Computed values

GGA-PBE run on ordered Sn0.25Ge0.75O2 (No. 71) finished: energy of mixing from SnO2 and GeO2 in the P42/mnm structure = 36.42 meV/atom
PBEsol+D3(BJ) run on ordered Sn0.5Ge0.5O2 (No. 109) finished: energy of mixing from SnO2 and GeO2 in the P42/mnm structure = 44.36 meV/atom